crystal & space group & system & functional & remark & result \\
\hline
CuNi & No. 221 & - & DFT-PBEsol & - & formation energy 0.09 eV atom⁻¹ \\
SbNbCl8 & No. 65 & - & DFT-PBE & doubtful: it includes the strain energy of another functional's geometry & formation energy -0.97 eV atom⁻¹ \\
SnSi6C7 & No. 119 & -1% biaxial strain parallel to (001) & DFT-PBE & - & V/N 11.1 Å³/atom \\
PdCs2I6 & No. 225 & - & MACE-MPA-0 (machine-learned potential) & - & V/N 44.6 Å³/atom \\
In2TeSe & - & sheet, -1% biaxial strain in its plane & HSE06@PBE & - & calculated band gap 1.70 eV \\
zirconium molybdate (ZrMo2O8) & - & two-dimensional (2D) nanosheet, under an in-plane biaxial strain of +0.5% & LAK & - & conduction band minimum below the vacuum level 5.41 eV \\
ZrTaCN & No. 156 & uniaxial strain ε = -2.4% along [1-100] & DFT-PBEsol & - & a-axis lattice constant 3.012 angstrom; unit cell dimension c 5.782 angstrom; density 10.72 g/cm3; average distance from each atom to its closest neighbor 2.230 angstrom; min. N–1NN distance 2.219 angstrom; longest N–neighbour distance in the first coordination sphere 2.323 angstrom \\
In3NP2 & No. 156 & - & DFT-r2SCAN & - & V/N 22.2 Å³/atom \\
CuAl2-type dichromium boride & - & - & SevenNet-l3i5 (machine-learned potential) & - & formation energy -0.44 eV atom⁻¹ \\
β-magnesium arsenide & No. 164 & -2% biaxial strain parallel to (10-10) & DFT-PBEsol & - & minimum optical phonon frequency ω_min at the Γ point (imaginary modes negative) 110.0 cm⁻¹ \\
Co8MoNb3 & No. 115 & - & DFT (LDA) & - & magnetic moment per atom 0.00 Bohr magnetons per atom \\
VW2HfN2 & No. 99 & under 2 GPa & DFT-PBEsol & - & calculated band gap 0.00 eV \\